{"formula": "fluorine-terminated m-HfO2(-111) with a F surface density of 18.3 nm⁻²", "case": "top Hf atom (originally bonded to 6 F; already out on the surface, 6.3 Å from its lattice site) carrying 2 CH3COO (the surface has 2 F fewer), restructured surface, 1.31 nm² supercell", "xc": "r2SCAN+rVV10", "remark": "the surface has many rebuilt forms, and lower ones may exist; the surface is metastable, as it has a lower form", "Bader charge on Hf [e]": 2.81, "total Bader charge of the ligands [e]": -1.28, "outward shift of the Hf atom [angstrom]": -1.37, "minimum bond length of the Hf atom to the surface [angstrom]": 2.06, "N_b(Hf–surface), remaining": 3}
{"formula": "HfF4(-111)", "case": "top Hf atom (originally bonded to 6 F) carrying 2 hfac (the surface has 2 F fewer), 1.78 nm² supercell", "xc": "r2SCAN+rVV10", "Bader charge on Hf [e]": 2.89, "total Bader charge of the ligands [e]": -1.32, "outward shift of the Hf atom [angstrom]": 0.08, "minimum bond length of the Hf atom to the surface [angstrom]": 2.13, "N_b(Hf–surface), remaining": 4}